* C6H8N2O2 (P21/c), +2.4% biaxial strain in the (001) plane: HSE06+D3(BJ) calculated energy band gap 3.27 eV